Calculated properties

When Cs₂FI (space group R-3m) (at 3 GPa) is calculated with DFT (PBE), the calculated minimum vertical band gap is 3.768 eV.